When a free-standing (111) film of 4 cation layers cut from polar orthorhombic (Pca21) Hf0.5Zr0.5O2 (polar axis c, Hf and Zr in alternate planes, bare) is calculated with HSE06 on r2SCAN+rVV10 geometries (remark: not checked against measurements; the k-mesh can miss a band edge), the ionisation energy E_I on the P+ side is 6.30 eV, the IE of the P⁻ face is 7.91 eV, the electron affinity (positive polarization face) is 2.09 eV, the χ (P⁻ surface) is 3.70 eV and the calculated E_gap (counting any surface states) is 4.21 eV.
We ran r2SCAN+rVV10 on a vacuum-separated HfO2 (110) slab containing 8 cation layers and constructed from the monoclinic structure (space group P21/c) (double-sided H2O adsorption, 5 per side per 38 Å² cell) (remark: the same calculation in HSE06 missed its lab check; some molecules are loosely bound and turn easily; sensitive to the arrangement of H; the k-mesh can miss a band edge) and found that its mean bulk-based ionization potential (IP) of the top and bottom surfaces is 6.70 eV.
We ran r2SCAN+rVV10 on an unsupported (100) thin film of brookite-phase TiO2 with 6 cation layers (indexed with a = 9.2 Å, b = 5.4 Å, c = 5.1 Å, 1 × (O → 2 F) per 28 Å² surface cell on each side) (remark: not checked against measurements; the k-mesh can miss a band edge) and found that its energy from the valence band maximum to the vacuum level (average of both surfaces) is 8.79 eV, its EA (average of both surfaces) is 6.01 eV and its calculated E_gap (counting any surface states) is 2.78 eV.
We ran one-shot HSE06 on r2SCAN+rVV10 orbitals and geometries on a free-standing (-111) film of 5 cation layers cut from monoclinic (P21/c) ZrO2 (with 2 H2O taken up on each face per 44 Å² cell) (remark: not checked against measurements; sensitive to the arrangement of H; the k-mesh can miss a band edge) and found that its energy from the valence band maximum to the vacuum level (average of both surfaces) is 7.34 eV, its EA (average of both surfaces) is 1.94 eV and its calculated E_gap (counting any surface states) is 5.40 eV.
When a freestanding corundum-type Al2O3 (α phase, R-3c) nanosheet with (0001) faces and a thickness of 8 cation layers (indices based on a 4.8 × 4.8 × 13.0 Å unit cell, -2% in-plane biaxial strain, no adsorbates) is calculated with r2SCAN+rVV10 (remark: the same calculation in HSE06 missed its lab check; the k-mesh can miss a band edge), the mean bulk-based ionization potential (IP) of the top and bottom surfaces is 6.31 eV.
We ran HSE06 on r2SCAN+rVV10 geometries on a wurtzite GaN (11-20) slab model (space group P63mc, 3 cation layers, no substrate) (before adsorption) (remark: not checked against measurements; the k-mesh can miss a band edge) and found that its energy from the valence band maximum to the vacuum level (average of both surfaces) is 6.24 eV, its EA (average of both surfaces) is 3.80 eV and its calculated E_gap (counting any surface states) is 2.44 eV.